With r²SCAN+rVV10, we obtain for Cu single atom on defective free-standing 1H-MoSe2 monolayer with one missing Mo atom (remark: this method missed its lab check) a binding energy at the most stable site, relative to the free atom (positive = bound) of 5.40 eV, a transition-state energy for penetration relative to the free atom of -5.17 eV, a relative energy of the deepest site (zero: Cu atom in its bulk) of -1.26 eV, an energy relative to bulk Cu at the transition state for passing through of -1.04 eV, an energy change from an adatom on the pristine sheet to the most stable site of -3.78 eV and an energy at the top of the pass-through path measured from the adatom state on the pristine monolayer of -3.55 eV. Calculations on a V_{O} center in baddeleyite (zirconia) (O site with Zr coordination number 3 and average bond distance 2.09 Å, supercell moment 1 μB for charge +1, 0 μB for charge 0, metastable atomic arrangement for charge 0) with r2SCAN (remark: such energies were too low in their lab check) yield a vertical defect-to-conduction-band transition energy, initial charge 0 of 1.61 eV. With harmonic transition-state theory on optB88-vdW//rev-vdW-DF2, we obtain for loss of one H atom from adsorbed CH3CH2CH2C to the surface, forming CH3CH2CHC* and H*, on Si-terminated Mo3Si(110) (remark: the same calculation in rev-vdW-DF2 missed its lab check on barriers) a base-10 logarithm of the forward reaction rate constant in s⁻¹ at 200 °C of 8.3, a base-10 logarithm of the forward reaction rate constant in s⁻¹ at 300 °C of 9.1, a base-10 logarithm of the forward reaction rate constant in s⁻¹ at 400 °C of 9.6 and a log10 of the site-normalized backward rate constant in s⁻¹ at unit coverages, 300 °C of 10.8. With HSE06, we obtain for a Ta_{Hf} center in monoclinic hafnium oxide (lowest-energy configuration for each charge state) (remark: not checked against measurements) a ΔEf (q = +1, EF = E_VBM) at a hydrostatic volume change ΔV/V0 = -1.5% of -80 meV, a ΔEf (q = +1, EF = E_VBM) at a hydrostatic volume change ΔV/V0 = +1.5% of 63 meV, an E_form(ε_biax = -2%) − E_form(ε_biax = 0), (001) plane, q = +1, EF = EV of -244 meV, an E_form(ε_biax = +2%) − E_form(ε_biax = 0), (001) plane, q = +1, EF = EV of 163 meV, a formation energy relative to the unstrained crystal at -1% strain under [100] uniaxial stress, charge +1, Fermi energy at the valence band edge of -59 meV and a formation energy relative to the unstrained crystal at +1% strain under [100] uniaxial stress, charge +1, Fermi energy at the valence band edge of 58 meV. With r2SCAN, we obtain for amorphous gallium zinc oxide (1:2 Ga:Zn) with one O replaced by N (original O-site coordination: 1 Ga + 3 Zn at 1.89, 1.96, 2.01 and 2.02 Å, respectively) (remark: a learned potential made the glass; not checked against measurements, and a related check on crystals missed; a single hole may be bound too weakly; one site in one model) a charge-state transition level (0/+1) under the CBM of 0.66 eV, a charge-state transition level (-1/0) under the CBM of 0.53 eV, a charge-state transition level (0/+1) referenced to the VBM of 0.89 eV and a charge-state transition level (-1/0) referenced to the VBM of 1.01 eV. With harmonic transition-state theory on optB88-vdW//rev-vdW-DF2, we obtain for Mo–H bond cleavage in adsorbed MoH on Mo(111), leaving Mo* and H* (remark: the same calculation in rev-vdW-DF2 missed its lab check on barriers) a base-10 logarithm of the forward reaction rate constant in s⁻¹ at 200 °C of 10.9, a base-10 logarithm of the forward reaction rate constant in s⁻¹ at 300 °C of 11.3, a base-10 logarithm of the forward reaction rate constant in s⁻¹ at 400 °C of 11.6 and a log10 of the site-normalized backward rate constant in s⁻¹ at unit coverages, 300 °C of 11.5. Calculations on an In atom (neighbours O at 2.07, 2.15, 2.16, 2.19 and 2.30 Å; nearest metal Ga at 3.08 Å; 4.47 Å from the defect) at interstitial H (charge 0; as H on metal; nearest metals Ga at 1.9 Å, Ga at 2.5 Å, In at 2.7 Å, Ga at 2.7 Å and In at 2.7 Å) in amorphous In-Ga mixed oxide with a molar In-to-Ga ratio of 1:1 with r2SCAN (remark: a learned potential made the glass; this method's Ga and In couplings were 30 to 70% too small in two measured radicals; the isotropic part lacks core polarization; this form is never the stable one in HSE06) yield an A_iso(¹¹⁵In) of 78.5 MHz, a smallest-magnitude principal value of the ¹¹⁵In hyperfine tensor of 73.8 MHz, a ¹¹⁵In A-tensor principal value (middle by absolute value) of 74.1 MHz and a principal hyperfine parameter Aii of ¹¹⁵In (largest in magnitude) of 87.5 MHz. Calculations on vacant O site near the boundary between non-crystalline HfO2 and non-crystalline Al2O3 (0.1 Å into the amorphous Al2O3 from interface 1, total charge 0, reaction: the O vacancy + H2 → 2 H on its cations) with HISS (remark: one path at one site in one model; more than one step, with one saddle converged; a lower spin state wasn't relaxed; not checked against measurements) yield an ETS relative to neutral site + H2(g) of 0.76 eV.